{"formula": "cleavage of the Si-O bond of Si(OH)2-O by H3PO4 with H3O⁺ in aqueous solution, ring Si(OH)2O(SiH2O)2 (cluster model of strained SiO2)", "case": "3 further explicit waters, etchant at 1 mol/L, its parts already together, associative path", "xc": "ωB97M-V/SMD//B3LYP-D4", "remark": "this method missed its lab check", "free energy of the pre-reaction complex with respect to the isolated reactants at 25 °C [kJ/mol]": 31.1, "G(TS1) − G(separated reactants) for Si–O formation at 25 °C [kJ/mol]": 62.4, "relative Gibbs energy of intermediate 1 (adduct, 25 °C, separated reactants = 0) [kJ/mol]": 53.8, "G(TS2, 2 H transfers) − G(separated reactants) at 25 °C [kJ/mol]": 69.9, "Gibbs free energy of the second intermediate (adduct) relative to the separated reactants at 25 °C [kJ/mol]": 57.9, "G(TS3) − G(separated reactants) at 25 °C for Si–O bond breaking with 2 H transfers [kJ/mol]": 71.6}
{"formula": "the aqueous oxidation of the Si-H bond of SiF3-H by H2O2 with HF", "case": "3 further explicit waters, etchant at 1 mol/L, its parts already together, multistep oxidation", "xc": "DLPNO-CCSD(T)/CBS//B3LYP-D4 plus ωB97M-V/SMD solvation", "remark": "this method missed its lab check", "free energy of the pre-reaction complex with respect to the isolated reactants at 25 °C [kJ/mol]": 29.0, "ΔG at 25 °C from the separated reactants to the first transition state (Si–O bond formation with hydrogen transfer) [kJ/mol]": 41.8, "ΔG(INT) vs. separated reactants (adduct, 25 °C) [kJ/mol]": 33.9, "free energy of the second transition state (formation of the H-O bond with cleavage of the Si-H and O-O bonds) with respect to the isolated reactants at 25 °C [kJ/mol]": 81.5, "product-complex free energy at 25 °C, referenced to the free reactants [kJ/mol]": -484.5}
{"formula": "aqueous cleavage of the Si-Sb bond of SiF3-SbH2 (a cluster model of antimony-doped silicon) by water", "case": "3 further explicit waters, in pure water, associative path", "xc": "r2SCAN-D4/SMD//B3LYP-D4", "remark": "this method missed its lab check", "free energy of the pre-reaction complex with respect to the isolated reactants at 25 °C [kJ/mol]": 26.1, "ΔG at 25 °C from the separated reactants to the first transition state (Si–O bond formation with hydrogen transfer) [kJ/mol]": 55.1, "relative Gibbs energy of intermediate 1 (adduct, 25 °C, separated reactants = 0) [kJ/mol]": 7.9, "ΔG_TS2 relative to the free reactants (Si-Sb breaking, T = 25 °C) [kJ/mol]": 45.7, "relative Gibbs energy ΔG of INT2 (bond cleaved, incoming group bound to the central atom, 25 °C, separated reactants as zero) [kJ/mol]": 28.9, "ΔG(TS3, 3 H transfers) vs. separated reactants at 25 °C [kJ/mol]": 26.7}
{"formula": "Si–N bond-breaking reaction between H3PO4 and SiF3-NHSi(NH2)3 (silicon nitride in the cluster approximation) under aqueous conditions", "case": "3 further explicit waters, etchant at 1 mol/L, associative path", "xc": "LC-ωPBE-D3(BJ)/SMD//B3LYP-D4", "remark": "this method missed its lab check", "free energy of the pre-reaction complex with respect to the isolated reactants at 25 °C [kJ/mol]": -7.2, "G(TS1) − G(separated reactants) for Si–O formation at 25 °C [kJ/mol]": 7.9, "relative Gibbs energy of intermediate 1 (adduct, 25 °C, separated reactants = 0) [kJ/mol]": -44.9, "G(TS2, 2 H transfers) − G(separated reactants) at 25 °C [kJ/mol]": -8.2, "Gibbs free energy of the second intermediate (adduct) relative to the separated reactants at 25 °C [kJ/mol]": -39.5, "ΔG‡ for Si-N bond cleavage via TS3 measured from the separated reactants at 25 °C [kJ/mol]": -18.9}
{"formula": "the aqueous oxidation of the Ge-Ge bond of Ge(GeH3)2(OH)-GeH3 (a cluster model of germanium) by ClO⁻", "case": "3 further explicit waters, etchant at 1 mol/L, one-step oxidation", "xc": "PBE0-D3(BJ)/SMD//B3LYP-D4", "remark": "this method missed its lab check", "free energy of the pre-reaction complex with respect to the isolated reactants at 25 °C [kJ/mol]": 19.3, "Gibbs energy of the transition state relative to the separated reactants (2 Ge-O bonds form, Ge-Ge breaks and O-Cl breaks, 25 °C) [kJ/mol]": 81.4, "product-complex free energy at 25 °C, referenced to the free reactants [kJ/mol]": -313.4}
{"formula": "aqueous cleavage of the Sb-O bond of Sb(OH)2-OSb(OH)2 (a cluster model of the native oxide of a III-V compound of Sb) by acid hydrolysis with H3O⁺", "case": "3 further explicit waters, etchant at 1 mol/L, associative path", "xc": "r2SCAN-D4/SMD//B3LYP-D4", "remark": "this method missed its lab check; probably too high, as the hydronium must stay beside the bond", "free energy of the pre-reaction complex with respect to the isolated reactants at 25 °C [kJ/mol]": 14.1}
{"formula": "acid hydrolysis of the Si–O bond in the SiO2 cluster model SiF3-OSi(OH)3 by aqueous H3O⁺", "case": "1 further explicit water, etchant at 1 mol/L, associative path", "xc": "DLPNO-CCSD(T)/CBS//B3LYP-D4 plus ωB97M-V/SMD solvation", "remark": "this method missed its lab check; with so few waters the separated reactants lie too high, so the etchant seems too reactive", "free energy of the pre-reaction complex with respect to the isolated reactants at 25 °C [kJ/mol]": 30.5, "G(TS1) − G(separated reactants) for Si–O formation at 25 °C [kJ/mol]": 59.3, "relative Gibbs energy of intermediate 1 (adduct, 25 °C, separated reactants = 0) [kJ/mol]": 60.1, "G(TS2, 2 H transfers) − G(separated reactants) at 25 °C [kJ/mol]": 111.2, "Gibbs free energy of the second intermediate (adduct) relative to the separated reactants at 25 °C [kJ/mol]": 80.8, "ΔG‡ for Si-O bond cleavage via TS3 measured from the separated reactants at 25 °C [kJ/mol]": 81.2}
{"formula": "the aqueous cleavage of the Si-Si bond of SiF2-Si on an edge of a ten-atom cage cut from silicon and capped with H, as on a (100) face (a cluster model of silicon) by water (helped by H3PO4)", "case": "3 further explicit waters, etchant at 1 mol/L, associative path", "xc": "LC-ωPBE-D3(BJ)/SMD//B3LYP-D4", "remark": "this method missed its lab check", "free energy of the pre-reaction complex with respect to the isolated reactants at 25 °C [kJ/mol]": 18.1, "free energy of TS1 with respect to the isolated reactants at 25 °C (Si–O formation with 2 H transfers) [kJ/mol]": 56.3, "ΔG(INT) vs. separated reactants (adduct, 25 °C) [kJ/mol]": 32.2, "Gibbs free energy change from the separate reactants to transition state 2 (Si–Si bond rupture with 2 H transfers) at 25 °C [kJ/mol]": 94.2, "product-complex free energy at 25 °C, referenced to the free reactants [kJ/mol]": -58.2}
{"formula": "Si(GeH3)3-H cluster modelling SiGe, with its Si-H bond oxidized by H2O2 + HF in aqueous solution", "case": "3 further explicit waters, etchant at 1 mol/L, its parts already together, one-step oxidation", "xc": "LC-ωPBE-D3(BJ)/SMD//B3LYP-D4", "remark": "this method missed its lab check", "free energy of the pre-reaction complex with respect to the isolated reactants at 25 °C [kJ/mol]": 17.0, "Gibbs free energy of activation relative to the separated reactants at 25 °C (Si–O and H–O forming, Si–H and O–O breaking, 4 H transferred) [kJ/mol]": 164.6, "product-complex free energy at 25 °C, referenced to the free reactants [kJ/mol]": -388.7}
{"formula": "aqueous In-N scission with HCl as the etching species (In(OH)F(H2O)-NHIn(OH)2(H2O) cluster for InN)", "case": "3 further explicit waters, etchant at 1 mol/L, its parts already together, a path on which the metal first binds the new group", "xc": "LC-ωPBE-D3(BJ)/SMD//B3LYP-D4", "remark": "this method missed its lab check; includes the metal's uptake of water; the metal may hold too few waters; forms with a further bridge, which can be much lower, were left out", "free energy of the pre-reaction complex with respect to the isolated reactants at 25 °C [kJ/mol]": -83.1, "ΔG of the intermediate vs. separated reactants (bond intact, new ligand other than H2O on the metal, 25 °C) [kJ/mol]": -101.6, "relative Gibbs energy of TS2 (In-N cleavage and H transfer, 25 °C, separated reactants = 0) [kJ/mol]": -35.0, "product-complex free energy at 25 °C, referenced to the free reactants [kJ/mol]": -112.9}
{"formula": "reaction in which HF, acting with the H3O⁺ cation, splits the Sn–O bond of SnF3–OSi(OH)3 (a cluster model of tin silicate) in water", "case": "3 further explicit waters, etchant at 1 mol/L, its parts already together, a path on which the metal first binds the new group", "xc": "r2SCAN-D4/SMD//B3LYP-D4", "remark": "this method missed its lab check; includes the metal's uptake of water; the metal may hold too few waters; forms with a further bridge, which can be much lower, were left out", "free energy of the pre-reaction complex with respect to the isolated reactants at 25 °C [kJ/mol]": -87.1, "ΔG at 25 °C from the separated reactants to the first transition state (Sn–F bond formation with hydrogen transfer) [kJ/mol]": -56.6, "free-energy difference at 25 °C (first intermediate, with the bond intact and a non-water entering group attached to the metal, minus separated reactants) [kJ/mol]": -106.3, "ΔG of the second intermediate vs. separated reactants (bond intact, new ligand other than H2O on the metal, 25 °C) [kJ/mol]": -102.0, "ΔG‡ for Sn-O bond cleavage via TS3 measured from the separated reactants at 25 °C [kJ/mol]": -74.9, "product-complex free energy at 25 °C, referenced to the free reactants [kJ/mol]": -112.3}
{"formula": "aqueous Si-C bond breaking by two HF etchant molecules in the Si(OSiH3)(OH)2-CH3 cluster model of low-k carbon-doped oxide", "case": "3 further explicit waters, etchant at 1 mol/L, its parts already together, associative path", "xc": "ωB97M-V/C-PCM//B3LYP-D4", "remark": "this method missed its lab check", "free energy of the pre-reaction complex with respect to the isolated reactants at 25 °C [kJ/mol]": 23.0, "free energy of TS1 with respect to the isolated reactants at 25 °C (Si–F formation with 2 H transfers) [kJ/mol]": 83.7, "ΔG(INT) vs. separated reactants (adduct, 25 °C) [kJ/mol]": 60.4, "G(TS2) − ΣG(isolated reactants) for Si–C breaking with 2 H transfers at 25 °C [kJ/mol]": 180.1, "product-complex free energy at 25 °C, referenced to the free reactants [kJ/mol]": -85.5}
{"formula": "HO2⁻ cleavage of the Si–N bond in Si(OH)F2–NHSiH3 (Si3N4 cluster model) in aqueous solution, without O–O bond scission", "case": "3 further explicit waters, etchant at 1 mol/L, associative path", "xc": "r2SCAN-D4/SMD//B3LYP-D4", "remark": "this method missed its lab check", "free energy of the pre-reaction complex with respect to the isolated reactants at 25 °C [kJ/mol]": -31.0, "G(TS1) − G(separated reactants) for Si–O formation at 25 °C [kJ/mol]": 7.8, "relative Gibbs energy of intermediate 1 (adduct, 25 °C, separated reactants = 0) [kJ/mol]": -36.2, "Gibbs free energy of the second intermediate (adduct) relative to the separated reactants at 25 °C [kJ/mol]": -4.9, "G_rel of the 3rd TS (H transfer, T = 25 °C, zero at separated reactants) [kJ/mol]": 0.0, "G(INT3, adduct) − G(separated reactants) at 25 °C [kJ/mol]": 3.1}
{"formula": "aqueous cleavage of the Si-Sb bond of SiH2(OH)-SbH2 (a cluster model of antimony-doped silicon) by HF2⁻ with NH4⁺", "case": "3 further explicit waters, etchant at 1 mol/L, its parts already together, associative path", "xc": "ωB97M-V/SMD//B3LYP-D4", "remark": "this method missed its lab check", "free energy of the pre-reaction complex with respect to the isolated reactants at 25 °C [kJ/mol]": 25.6, "G(TS1) − G(separated reactants) for Si–F formation at 25 °C [kJ/mol]": 48.7, "relative Gibbs energy of intermediate 1 (adduct, 25 °C, separated reactants = 0) [kJ/mol]": 36.1, "ΔG_TS2 relative to the free reactants (Si-Sb breaking, T = 25 °C) [kJ/mol]": 36.8, "relative Gibbs energy ΔG of INT2 (bond cleaved, incoming group bound to the central atom, 25 °C, separated reactants as zero) [kJ/mol]": 26.6, "product-complex free energy at 25 °C, referenced to the free reactants [kJ/mol]": -80.4}
{"formula": "the aqueous cleavage of the Si-N bond of Si(NH2)2-NH in the ring Si(NH2)2NH(SiH2NH)3 (a cluster model of silicon nitride) by water (helped by H3PO4)", "case": "3 further explicit waters, etchant at 1 mol/L, associative path", "xc": "r2SCAN-D4/SMD//B3LYP-D4", "remark": "this method missed its lab check", "free energy of the pre-reaction complex with respect to the isolated reactants at 25 °C [kJ/mol]": -12.2, "G(TS1) − G(separated reactants) for Si–O formation at 25 °C [kJ/mol]": 19.0, "relative Gibbs energy of intermediate 1 (adduct, 25 °C, separated reactants = 0) [kJ/mol]": -35.1, "G(TS2, 2 H transfers) − G(separated reactants) at 25 °C [kJ/mol]": -29.9, "Gibbs free energy of the second intermediate (adduct) relative to the separated reactants at 25 °C [kJ/mol]": -55.3, "Gibbs energy ΔG of transition state 3 (silicon–oxygen bond formation) at 25 °C with respect to the reactants at infinite separation [kJ/mol]": -8.4}
{"formula": "Si-C bond cleavage of the SiF3-C2H5 cluster by molecular HF in aqueous solution (pristine or plasma-exposed low-k film model)", "case": "3 further explicit waters, etchant at 1 mol/L, associative path", "xc": "DLPNO-CCSD(T)/CBS//B3LYP-D4 plus ωB97M-V/SMD solvation", "remark": "this method missed its lab check", "free energy of the pre-reaction complex with respect to the isolated reactants at 25 °C [kJ/mol]": 33.3, "ΔG at 25 °C from the separated reactants to the first transition state (Si–F bond formation with hydrogen transfer) [kJ/mol]": 47.2, "ΔG(INT) vs. separated reactants (adduct, 25 °C) [kJ/mol]": 33.1, "Gibbs energy of the second transition state relative to the separated reactants (Si-O forms, Si-C breaks and 2 H transfers, 25 °C) [kJ/mol]": 145.7, "product-complex free energy at 25 °C, referenced to the free reactants [kJ/mol]": -69.2}
{"formula": "attack of two HF on the Si–O bond of Si(NH2)2(OH)–OSiH3 (SiON cluster model) in water", "case": "3 further explicit waters, etchant at 1 mol/L, its parts already together, associative path", "xc": "r2SCAN-D4/SMD//B3LYP-D4", "remark": "this method missed its lab check", "free energy of the pre-reaction complex with respect to the isolated reactants at 25 °C [kJ/mol]": -15.7, "ΔG at 25 °C from the separated reactants to the first transition state (Si–F bond formation with hydrogen transfer) [kJ/mol]": 6.6, "relative Gibbs energy of intermediate 1 (adduct, 25 °C, separated reactants = 0) [kJ/mol]": -50.2, "G(TS2, 2 H transfers) − G(separated reactants) at 25 °C [kJ/mol]": -48.6, "Gibbs free energy of the second intermediate (adduct) relative to the separated reactants at 25 °C [kJ/mol]": -79.9, "third transition-state free energy at 25 °C for silicon–oxygen bond formation with hydrogen transfer, referenced to infinitely separated reactants [kJ/mol]": -35.2}
{"formula": "the aqueous oxidation of the Si-Ge bond of SiH(OH)2-GeH3 (a cluster model of SiGe) by H2O2 with NH3", "case": "3 further explicit waters, etchant at 1 mol/L, its parts already together, multistep oxidation", "xc": "ωB97M-V/SMD//B3LYP-D4", "remark": "this method missed its lab check", "free energy of the pre-reaction complex with respect to the isolated reactants at 25 °C [kJ/mol]": 22.4, "ΔG at 25 °C from the separated reactants to the first transition state (Si–O bond formation with hydrogen transfer) [kJ/mol]": 42.1, "ΔG(INT) vs. separated reactants (adduct, 25 °C) [kJ/mol]": 27.4, "relative Gibbs energy of transition state 2 (separated reactants = 0), Ge–O formation with Si–Ge and O–O cleavage and 2 H transfers, 25 °C [kJ/mol]": 51.9, "product-complex free energy at 25 °C, referenced to the free reactants [kJ/mol]": -444.9}
{"formula": "the aqueous cleavage of the Ge-Ge bond of Ge(GeH3)(OH)2-GeH3 (a cluster model of germanium) by HF", "case": "no further explicit waters, etchant at 1 mol/L, direct path with no adduct", "xc": "r2SCAN-D4/SMD//B3LYP-D4", "remark": "this method missed its lab check", "free energy of the pre-reaction complex with respect to the isolated reactants at 25 °C [kJ/mol]": -8.0, "relative free energy of the transition state with respect to the separated reactants, Ge-F forms, Ge-Ge breaks and H transfers, 25 °C [kJ/mol]": 152.7, "product-complex free energy at 25 °C, referenced to the free reactants [kJ/mol]": -32.6}
{"formula": "Si-Si cleavage reaction between F⁻(aq) and the Si(SiH3)F2-SiH3 cluster model of silicon", "case": "no further explicit waters, etchant at 1 mol/L, associative path", "xc": "r2SCAN-D4/SMD//B3LYP-D4", "remark": "this method missed its lab check; with so few waters the separated reactants lie too high, so the etchant seems too reactive", "free energy of the pre-reaction complex with respect to the isolated reactants at 25 °C [kJ/mol]": 14.9, "ΔG(INT) vs. separated reactants (adduct, 25 °C) [kJ/mol]": -97.7, "product-complex free energy at 25 °C, referenced to the free reactants [kJ/mol]": -33.7}
{"formula": "N(CH3)4⁺-assisted Si–N cleavage by aqueous OH⁻ in the Si(CH3)2(NH2)-NHSiH3 model of SiCN", "case": "3 further explicit waters, etchant at 1 mol/L, its parts already together, associative path", "xc": "LC-ωPBE-D3(BJ)/SMD//B3LYP-D4", "remark": "this method missed its lab check", "free energy of the pre-reaction complex with respect to the isolated reactants at 25 °C [kJ/mol]": 19.4, "G(TS1) − G(separated reactants) for Si–O formation at 25 °C [kJ/mol]": 69.4, "ΔG(INT) vs. separated reactants (adduct, 25 °C) [kJ/mol]": 65.4, "relative Gibbs energy of TS2 (Si-N cleavage and H transfer, 25 °C, separated reactants = 0) [kJ/mol]": 84.2, "product-complex free energy at 25 °C, referenced to the free reactants [kJ/mol]": -20.2}
{"formula": "aqueous reaction of HF with HfF3-NH2 (a model cluster for the oxidised surface of hafnium nitride) that breaks the Hf–N bond", "case": "3 further explicit waters, etchant at 1 mol/L, a path on which the metal first binds the new group", "xc": "ωB97M-V/C-PCM//B3LYP-D4", "remark": "this method missed its lab check; includes the metal's uptake of water; the metal may hold too few waters", "free energy of the pre-reaction complex with respect to the isolated reactants at 25 °C [kJ/mol]": -188.5, "ΔG at 25 °C from the separated reactants to the first transition state (Hf–F bond formation with hydrogen transfer) [kJ/mol]": -144.8, "ΔG of the intermediate vs. separated reactants (bond intact, new ligand other than H2O on the metal, 25 °C) [kJ/mol]": -225.4, "ΔG_TS2 relative to the free reactants (Hf-N breaking, T = 25 °C) [kJ/mol]": -183.9, "product-complex free energy at 25 °C, referenced to the free reactants [kJ/mol]": -237.3}
{"formula": "aqueous reaction in which the HO2⁻ anion oxidizes the germanium–tin bond of the GeSn model cluster GeF3-SnH3", "case": "3 further explicit waters, etchant at 1 mol/L, multistep oxidation", "xc": "LC-ωPBE-D3(BJ)/SMD//B3LYP-D4", "remark": "this method missed its lab check", "free energy of the pre-reaction complex with respect to the isolated reactants at 25 °C [kJ/mol]": 61.1, "relative Gibbs energy of intermediate 1 (adduct, 25 °C, separated reactants = 0) [kJ/mol]": 26.6, "Gibbs free energy of the second intermediate (adduct) relative to the separated reactants at 25 °C [kJ/mol]": -15.2, "ΔG‡ for Ge-O bond cleavage via TS3 measured from the separated reactants at 25 °C [kJ/mol]": -14.6, "G(INT3, adduct) − G(separated reactants) at 25 °C [kJ/mol]": -35.1, "Gibbs energy of the fourth transition state relative to the separated reactants (Sn-O forms, Ge-Sn breaks and Ge-O breaks, 25 °C) [kJ/mol]": 37.3}
{"formula": "aqueous Zn-Te scission with HCl as the etching species (Zn(OH)(H2O)2-TeH cluster for ZnTe)", "case": "3 further explicit waters, etchant at 1 mol/L, its parts already together, a path on which the metal first binds the new group", "xc": "ωB97M-V/C-PCM//B3LYP-D4", "remark": "this method missed its lab check; includes the metal's uptake of water; the metal may hold too few waters", "free energy of the pre-reaction complex with respect to the isolated reactants at 25 °C [kJ/mol]": -72.3, "G(TS1) − G(separated reactants) for Zn–Cl formation at 25 °C [kJ/mol]": -63.8, "ΔG of the intermediate vs. separated reactants (bond intact, new ligand other than H2O on the metal, 25 °C) [kJ/mol]": -90.0, "product-complex free energy at 25 °C, referenced to the free reactants [kJ/mol]": -57.5}